Computed values

1. Ga4NAs3 (Pmm2): hybrid DFT (HSE06) V/N 19 Å^3/atom
2. barium platinum copper antimonide (Ba₂PtCuSb₂) (P6̄m2): DFT (r2SCAN) V/N 30 Å^3/atom